1. amorphous InGaZnO4 (cooled at 3 K/ps), O atom (of a hydroxyl; neighbours In at 2.17 Å (which has 6 O), In at 2.18 Å (6 O), In at 2.37 Å (4 O); H at 0.990 Å; 0.99 Å from the defect) at interstitial H (charge -1; as a hydroxyl; nearest metals Zn at 2.2 Å, In at 2.6 Å, Ga at 2.6 Å, In at 2.7 Å and In at 2.8 Å): HSE06 on r2SCAN geometries (remark: such values missed their lab check; a learned potential made the glass; metals trap two of the electrons, and in HSE06 such forms are almost never as stable as charge +1; includes a lasting rearrangement of the glass) ¹⁷O quadrupole coupling C_Q (eQV_zz/h) -5.09 MHz, quadrupole asymmetry parameter η 0.84